| Crystal | Symmetry | Case | Method | Result |
|---|---|---|---|---|
| hafnium titanium nitride (HfTi2N4) | Cmcm, no. 63 | p-type conduction | HSE06 + SOC | Seebeck coefficient α for a doping density of 1e+18/cm³ at 300 K -10 uV/K; Seebeck coefficient α for a doping density of 1e+19/cm³ at 300 K -7 uV/K; Seebeck coefficient α for a doping density of 1e+20/cm³ at 300 K 20 uV/K; Seebeck coefficient α for a doping density of 1e+21/cm³ at 300 K 29 uV/K |
| Zn2(PO4)(OH) (zinc hydroxyphosphate) | P-1, no. 2 | p-type conduction | HSE06 + SOC | maximum PF/τ at 300 K 15 ×10¹⁰ W/(m K² s); maximum PF/τ at 600 K 22 ×10¹⁰ W/(m K² s); maximum PF/τ at 900 K 24 ×10¹⁰ W/(m K² s) |